Simulation summary

Compound & Space group & System & Theory & Remark & Result \\
\hline
Si2Se & Cmcm & sheet, 2 layers & r²SCAN+rVV10 & - & nearest-neighbor distance averaged over all atoms 2.315 Å; geometric thickness (center to center of the outermost atoms) 16.72 Å; average layer-to-layer distance 9.727 Å \\
Pd$_2$B & Pnnm, orthorhombic & W substituting for Pd, substitution level 1/16 & PET-MAD-S 1.6 (machine-learned potential) & - & energy of substitution 2.09 eV \\
Pb$_7$SnS$_6$Se$_2$ & P$\bar{1}$, triclinic & Ge substituting for Pb (next to 5 S and 1 Se), substitution level 1/14 & r2SCAN meta-GGA & - & unit cell dimension a 4.300 Å; unit-cell edge length b 7.296 Å; lattice parameter c 14.80 Å; average distance from the dopant site to its 6 nearest neighbors 2.947 Å; volumetric strain based on volume per atom 0.913 % \\
Ti$_4$Co$_7$Ge$_6$ & Im$\bar{3}$m, cubic & - & HSE06 hybrid DFT & - & D(E) averaged from about 0.4 eV below to about 0.4 eV above E$_F$ 0.612 states/eV per atom \\
Pt$_2$Si$_3$ & P6$_3$/mmc, hexagonal & Rh substituting for Pt, Rh doping level: 25% & LDA+SOC & - & D(E) averaged from about 0.4 eV below to about 0.4 eV above E$_F$ 0.275 states/eV per atom \\
Cd3Zn2S5 & Imm2 & (100) surface, 4.0 Å film & DFT (PBEsol) & - & EA 3.69 eV \\
Y$_2$PtSi$_3$ & P6/mmm, hexagonal & Au substituting for Pt, substitution level 1/4 & r2SCAN meta-GGA & - & unit cell dimension a 8.110 Å; lattice parameter c 4.129 Å; average distance from the dopant site to its 3 nearest neighbors 2.398 Å; volumetric strain based on volume per atom 0.556 % \\
TiRh$_2$ & Pnma, orthorhombic & (010) facet, film 8.2 angstroms in thickness & HSE12s & - & theoretical bandgap 0.00 eV \\
GeBiSbTe4 & C2/m & sheet, 1 layer & rev-vdW-DF2 & - & formation energy from the elements -0.10 eV atom⁻¹ \\
B2 FeAl & - & Ta substituting for Fe, substitution level 1/16 & r2SCAN meta-GGA & doubtful & energy of substitution -1.87 eV \\
Nb$_2$CuAl$_3$ & R$\bar{3}$m, rhombohedral & Pb substituting for Al, substitution level 1/12 & DFT (PBEsol) & doubtful & energy of substitution 2.53 eV \\
Bi$_2$Sb$_4$S$_2$Te$_7$ & P3m1, trigonal & neutral vacancy on the S sublattice (3-fold site), vs. pure elements, 45 atoms/cell & DFT-LDA & doubtful: it includes the strain energy of another functional's geometry & defect formation enthalpy ΔH$_f$ 1.84 eV \\
CoPdNi$_4$ & P3m1, trigonal & - & SevenNet-0 (machine-learned potential) & - & bulk modulus B$_0$ 202 GPa \\
Y$_4$Se$_5$Te & C2/m, monoclinic & neutral vacancy on the Se sublattice (site 2 of 3), vs. pure elements, 30 atoms/cell & optB88-vdW & doubtful: it includes the strain energy of another functional's geometry & defect formation enthalpy ΔH$_f$ 3.22 eV \\
InAl$_5$P$_4$Sb$_2$ & P3m1, trigonal & Te substituting for Sb (next to 1 Al and 3 In), substitution level 1/6 & DFT-LDA & doubtful: it includes the strain energy of another functional's geometry & energy of substitution -0.13 eV \\
Mn$_3$Fe$_3$Co & R3m, rhombohedral & - & MEAM (force field) & not the ground state; without LO-TO splitting & highest-frequency Γ mode without LO–TO splitting 267 cm⁻¹ \\